Calculated properties

r2SCAN run on a-InGaZnO₄ obtained at a quenching rate of 3 K ps⁻¹, Ga atom (bonded to 4 O at 1.82 to 1.94 Å), defect-free, melt-quenched sample 1 (remark: such values missed their lab check; a learned potential made the glass) finished: ⁷¹Ga C_Q = 19.0 MHz, EFG tensor asymmetry = 0.53
HSE06 on r2SCAN geometries run on a-In–Ga–Zn–O with cation ratio In:Ga:Zn = 2:1:1, Ga atom (bonded to 4 O at 1.83 to 1.87 Å), defect-free, melt-quenched sample 1 (remark: such values missed their lab check; a learned potential made the glass) finished: ⁷¹Ga C_Q = 14.8 MHz
LAK on r2SCAN geometries run on a-In–Ga–Zn–O with cation ratio In:Ga:Zn = 1:3:2, Ga atom (bonded to 5 O; 3.48 Å from the defect) at an O vacancy holding two H (charge 0; as two H on metals; the missing O was bonded to 1 Ga and 3 Zn; nearest metals Ga at 1.8 Å, Zn at 2.0 Å, Zn at 2.2 Å, Zn at 2.2 Å and Ga at 3.0 Å) (remark: such values missed their lab check; a learned potential made the glass) finished: ⁷¹Ga C_Q = -20.6 MHz
r2SCAN run on amorphous form of Ga₂O₃, Ga atom (neighbours O at 1.93, 1.94, 2.00 and 2.05 Å; H at 1.65 Å; nearest metal Ga at 2.96 Å; 1.65 Å from the defect) at an O vacancy holding one H (charge +1; as H on metal; the missing O was bonded to 3 Ga; nearest metals Ga at 1.7 Å, Ga at 1.8 Å, Ga at 2.4 Å, Ga at 3.0 Å and Ga at 3.1 Å) (remark: such values missed their lab check; a learned potential made the glass; includes a lasting rearrangement of the glass) finished: ⁷¹Ga C_Q = 27.4 MHz, EFG tensor asymmetry = 0.40